calcium hexaboride (CaB6) (No. 221), [001] axis strained uniaxially by -1.5% | PBE | calculated band gap E_g: 0.0 eV [experiment: unstrained CaB6 (Pm-3m): band gap 1.0 eV]